At the LDA level, Ga2SeS in P1 shows a mixing enthalpy with respect to R-3m GaS and R-3m GaSe of 3.038 meV/atom.